{"compound": "SnPbSi", "space_group": "P3m1, No. 156", "method": "DFT (LDA)", "remark": "without LO-TO splitting", "highest Γ-point phonon frequency [cm-1]": 439}